Calculated properties

## trigonal BiAlKH (space group #156)
PBEsol results
K0: 24 GPa